First-principles data

At the r²SCAN with HSE06 band edges level, a Hg monovacancy (V_Hg) in Rh2HgSe4 [Fd-3m] (remark: further charges may be stable) shows a transition level above valence band (-1/-2) of 0.60 eV and a transition level below conduction band (-1/-2) of 0.35 eV.
According to hybrid DFT (HSE06), the Zr-vacancy pair (Zr_Hf–V_O) in monoclinic hafnium oxide has a transition level above valence band (+2/+1) of 3.58 eV, a transition level below conduction band (+2/+1) of 2.10 eV, a transition level above valence band (+1/0) of 4.02 eV, a transition level below conduction band (+1/0) of 1.67 eV, a transition level above valence band (0/-1) of 5.15 eV and a transition level below conduction band (0/-1) of 0.54 eV.
According to DD-RSH-CAM, the Mg interstitial (Mg_i) in GaAs (gallium arsenide) has a transition level above valence band (+2/+1) of 1.51 eV, a transition level below conduction band (+2/+1) of 0.02 eV and a transition level below conduction band (+1/0) of 0.00 eV.
According to hybrid DFT (HSE06), Mg on Zr's site next to Si on Zr's site in monoclinic ZrO2 [P21/c] (remark: some electrons of Mg_Zr–Si_Zr(-3) may be the host's own) has a transition level above valence band (-2/-3) of 5.05 eV and a transition level below conduction band (-2/-3) of 0.16 eV.
According to DD-RSH-CAM, O vacancy in BiScO4 [Cmmm] (site 4g at 0.31 0 0) (remark: further charges may be stable) has a transition level above valence band (+2/+1) of 1.87 eV, a transition level below conduction band (+2/+1) of 0.78 eV, a transition level above valence band (+1/0) of 1.99 eV and a transition level below conduction band (+1/0) of 0.67 eV.
At the hybrid DFT (HSE06) level, a Si-on-vanadium substitution (Si_V) in V2O5 (vanadium pentoxide) [Pnma] (4c (0.07, 0.25, 0.11)) shows a transition level above valence band (0/-1) of 2.08 eV and a transition level below conduction band (0/-1) of 1.48 eV.
At the r²SCAN with HSE06 band edges level, Cl on O's site in Sr(OH)2 [Pnma] (site 4c at 0.37 0.25 0.87) shows a transition level above valence band (+1/-1) of 4.22 eV and a transition level below conduction band (+1/-1) of 1.70 eV.
At the hybrid DFT (HSE06) level, the Al-Sc pair (Al_Hf–Sc_Hf) in HfZrO4 (HZO) [Pc] (modeled as an ordered alloy) (remark: the host may rearrange around Al_Hf–Sc_Hf(+1); the host may rearrange around Al_Hf–Sc_Hf(0)) shows a transition level above valence band (+1/0) of 0.63 eV and a transition level below conduction band (+1/0) of 4.96 eV.
According to r²SCAN with HSE06 band edges, Sm on Sn's site in Be2SnGeP4 [I-4] (remark: 4f levels left out) has a transition level above valence band (+1/0) of 0.18 eV, a transition level below conduction band (+1/0) of 1.45 eV, a transition level above valence band (0/-1) of 0.31 eV and a transition level below conduction band (0/-1) of 1.31 eV.
According to hybrid DFT (HSE06), a vanadium-on-Y substitution in YSi3N5 [P212121] has a transition level above valence band (-1/-2) of 4.82 eV and a transition level below conduction band (-1/-2) of 0.32 eV.
According to DD-RSH-CAM, O vacancy in Ag2Ta4O11 [R-3c] (site 36f at 0.03 0.28 0.53) (remark: further charges may be stable) has a transition level above valence band (+2/0) of 3.61 eV and a transition level below conduction band (+2/0) of 1.48 eV.
At the r²SCAN with HSE06 band edges level, a F-on-O substitution (F_O) in M-type terbium tantalate (8f site, fractional coordinates 0.16, 0.29, 0.66) (remark: 4f levels left out) shows a transition level above valence band (+1/0) of 4.38 eV and a transition level below conduction band (+1/0) of 1.32 eV.
At the hybrid DFT (HSE06) level, a S monovacancy (V_S) in AcSF [P4/nmm] (remark: further charges may be stable) shows a transition level above valence band (+2/+1) of 2.53 eV and a transition level below conduction band (+2/+1) of 0.39 eV.
At the r²SCAN with HSE06 band edges level, antisite Cu on the Zn sublattice (Cu_Zn) in AlZn2CuSe4 [I-42m] shows a transition level above valence band (0/-1) of 0.86 eV and a transition level below conduction band (0/-1) of 1.38 eV.
At the hybrid DFT (HSE06) level, interstitial H in Bi(HSeO3)(SeO3) [Cc] shows a transition level above valence band (+1/-1) of 3.01 eV and a transition level below conduction band (+1/-1) of 1.87 eV.
At the hybrid DFT (HSE06) level, P on Si's site in AgCuCdSiSe4 [I-4] shows a transition level above valence band (+1/0) of 1.25 eV and a transition level below conduction band (+1/0) of 0.12 eV.